compound; space group; theory; result
Sr3Y4Te8; C2/m; r²SCAN+rVV10; DOS(E_F) 0.30 per eV per atom
Li2CeN2; P-3m1; DFT (r2SCAN); "density-of-states mass of conduction electrons 15 m_e; effective conduction band density of states (300 K) 1.4e+21 cm^-3; splitting between the lowest and second-lowest conduction bands 0.28 eV; effective mass (holes) 1.1 m_e; hole DOS effective mass 1.7 m_e; effective DOS N_v (T = 300 K) 5.4e+19 cm^-3"
CH3O3PSn; P21/c; r²SCAN+rVV10; "mean Sn Bader volume 26.2 Å³; mean H Bader volume 6.8 Å³; mean C Bader volume 12.7 Å³; mean P Bader volume 3.4 Å³; mean O Bader volume 16.0 Å³"
C13H13F2IN2; P-1; r²SCAN+rVV10; "occupation n_2p per C atom 2.8; band center ε_2p − E_VBM of occupied C states -5.39 eV; occupation n_1s per H atom 0.7; band center ε_1s − E_VBM of occupied H states -5.92 eV; occupation n_2p per N atom 3.3; band center ε_2p − E_VBM of occupied N states -4.18 eV"